DFT results

Sc-rich antiphase boundary on (1 0 0) with displacement vector 1/2[1 -1 0] in L12 Al3Sc
functional: r2SCAN
remark: not checked against measurements
specific energy of the antiphase boundary, referenced to an elemental aluminum reservoir: 1.065 J/m2